Formula	Space group	System	Functional	Remark	Result
AlIn2As3	P6_322	-	MS1	-	computed band gap 0.00 eV
CdZnSeTe	P3m1	-1.5% biaxial strain in the (0001) plane	HSE	without LO-TO splitting	highest zone-center phonon 223 cm⁻¹
BeCuAgGeTe4	I-4	-	vdW-DF2	-	volume 30.8 Å³ per atom
Sn2PtSSe5	P3m1	at 2 GPa	HSE	-	computed smallest direct gap 1.549 eV
B7NAs6	R3	-	AFQMC	-	cohesive energy 4.733 eV/atom
CaZn4Te5	I-4m2	-	SCAN	-	electron effective mass 0.13 electron masses
antiperovskite Mg3NBi	-	at 20 GPa	r2SCAN50	-	computed band gap 3.92 eV
HgBe4S2Te3	R3m	-	MS0	doubtful: the gap is so narrow that the bands may be crossed or inverted	computed smallest direct gap 0.120 eV